DFT results

| crystal | space group | functional | result |
|---|---|---|---|
| La3N2Br | P63/mmc, #194 | r2SCAN meta-GGA | interband ε2 (0.5 eV) 19; interband ε2 (0.75 eV) 19; interband ε2 (1 eV) 18; interband ε2 (1.25 eV) 16; interband ε2 (1.5 eV) 7.8; interband ε2 (2 eV) 2.1 |
| Ba2CuAu3Sn4 | P-4m2 | r2SCAN meta-GGA | interband ε2 (3 eV) 12; interband ε2 (5 eV) 6.0 |
| PdPtAuSn | I-4m2, #119 | r2SCAN meta-GGA | interband ε2 (3 eV) 11; interband ε2 (5 eV) 8.0 |
| Mg2ZrIn | P4/mmm, #123 | r2SCAN meta-GGA | interband ε2 (0.5 eV) 29; interband ε2 (0.75 eV) 23; interband ε2 (1 eV) 22; interband ε2 (1.25 eV) 24; interband ε2 (1.5 eV) 21; interband ε2 (2 eV) 15 |
| Tl2Ag2Se3S | C2, #5 | r2SCAN+rVV10 | interband ε2 (0.5 eV) 5.0; interband ε2 (0.75 eV) 4.9; interband ε2 (1 eV) 5.3; interband ε2 (1.25 eV) 6.6; interband ε2 (1.5 eV) 11; interband ε2 (2 eV) 7.5 |
| SrRu4B4 | P42/n | r2SCAN meta-GGA | interband ε2 (0.5 eV) 42; interband ε2 (0.75 eV) 27; interband ε2 (1 eV) 26; interband ε2 (1.25 eV) 25; interband ε2 (1.5 eV) 25; interband ε2 (2 eV) 20 |
| LaMg16Al12 | I-43m | r2SCAN meta-GGA | interband ε2 (0.5 eV) 146; interband ε2 (0.75 eV) 78; interband ε2 (1 eV) 62; interband ε2 (1.25 eV) 68; interband ε2 (1.5 eV) 56; interband ε2 (2 eV) 26 |
| Y4Ni4Ga | C2/m, #12 | r2SCAN meta-GGA | interband ε2 (3 eV) 11; interband ε2 (5 eV) 5.5 |
| ZrTiGa6 | P4/mmm | r2SCAN meta-GGA | interband ε2 (0.5 eV) 65; interband ε2 (0.75 eV) 43; interband ε2 (1 eV) 36; interband ε2 (1.25 eV) 24; interband ε2 (1.5 eV) 17; interband ε2 (2 eV) 18 |
| CaYMgGa | F-43m, #216 | r2SCAN meta-GGA | interband ε2 (0.5 eV) 24; interband ε2 (0.75 eV) 64; interband ε2 (1 eV) 29; interband ε2 (1.25 eV) 18; interband ε2 (1.5 eV) 21; interband ε2 (2 eV) 24 |
| Nb4AlC2 | Cmcm, #63 | r2SCAN meta-GGA | interband ε2 (3 eV) 17; interband ε2 (5 eV) 11 |
| MoZn | I4/mmm, #139 | r2SCAN meta-GGA | interband ε2 (0.5 eV) 49; interband ε2 (0.75 eV) 39; interband ε2 (1 eV) 37; interband ε2 (1.25 eV) 32; interband ε2 (1.5 eV) 30; interband ε2 (2 eV) 24 |
| ScSnO2 | R-3m, #166 | r2SCAN meta-GGA | interband ε2 (0.5 eV) 9.9; interband ε2 (0.75 eV) 10; interband ε2 (1 eV) 4.2; interband ε2 (1.25 eV) 1.7; interband ε2 (1.5 eV) 0.90; interband ε2 (2 eV) 0.38 |
| La2NiIrB2N2 | P-4m2, #115 | r2SCAN meta-GGA | interband ε2 (3 eV) 9.5; interband ε2 (5 eV) 6.3 |
| Ca2GaBi2 | Cmc21, #36 | r2SCAN+rVV10 | interband ε2 (3 eV) 20; interband ε2 (5 eV) 6.4 |
| CaNiPtSi2 | I-4m2, #119 | r2SCAN meta-GGA | interband ε2 (3 eV) 11; interband ε2 (5 eV) 6.1 |
| AgAu5Zn2 | Immm, #71 | r2SCAN meta-GGA | interband ε2 (0.5 eV) 75; interband ε2 (0.75 eV) 50; interband ε2 (1 eV) 20; interband ε2 (1.25 eV) 12; interband ε2 (1.5 eV) 9.7; interband ε2 (2 eV) 9.9 |
| K3Pb2CeSe6 | C2/m, #12 | r2SCAN+rVV10 | interband ε2 (0.5 eV) 0.61; interband ε2 (0.75 eV) 2.5; interband ε2 (1 eV) 2.3; interband ε2 (1.25 eV) 3.3; interband ε2 (1.5 eV) 3.1; interband ε2 (2 eV) 4.2 |
| MgHf2Ru5B2 | P4/mbm | r2SCAN meta-GGA | interband ε2 (3 eV) 20; interband ε2 (5 eV) 11 |
| Hf2Ni2Cu3 | C2/m, #12 | r2SCAN meta-GGA | interband ε2 (3 eV) 14; interband ε2 (5 eV) 9.3 |
| Y3MgAl2 | P4/mmm | r2SCAN meta-GGA | interband ε2 (0.5 eV) 16; interband ε2 (0.75 eV) 16; interband ε2 (1 eV) 22; interband ε2 (1.25 eV) 33; interband ε2 (1.5 eV) 37; interband ε2 (2 eV) 24 |
| Zr2RuIn | P2/m | r2SCAN meta-GGA | interband ε2 (3 eV) 18; interband ε2 (5 eV) 14 |
| Hf4IrCu | P4/mmm, #123 | r2SCAN meta-GGA | interband ε2 (0.5 eV) 66; interband ε2 (0.75 eV) 57; interband ε2 (1 eV) 39; interband ε2 (1.25 eV) 36; interband ε2 (1.5 eV) 27; interband ε2 (2 eV) 17 |
| Ta3Mo4Cr | P4/mmm | r2SCAN meta-GGA | interband ε2 (3 eV) 19; interband ε2 (5 eV) 16 |